RhPS (Pca21) was studied in r2SCAN+rVV10, where its formation energy equals -0.89 eV per atom. TiWP2 (P-6m2) was studied in r2SCAN meta-GGA, where its volume equals 14.8 Å³ per atom. Within r2SCAN meta-GGA, Zr2CN (P6_3/mmc) is found to have a magnetic moment of 0.00 μB per atom. Within r2SCANh, BaTi6O13 (C2/m) is found to have a magnetic moment of 0.00 μB per atom. CdZnP4 (Pc) was studied in r2SCAN+rVV10, where its shear modulus equals 37 GPa and its Young's modulus equals 95 GPa. Fe5O7 (F-43m) was studied in r2SCAN+U, where its shear modulus equals 50 GPa and its Young's modulus equals 134 GPa. Na2CuTiO4 (C2/m) was studied in r2SCAN+U, where its bulk modulus equals 114 GPa. In3GaS4 (Pm) (start: r²SCAN) was studied in GW (G0W0 from r2SCAN), where its calculated band gap equals 2.30 eV.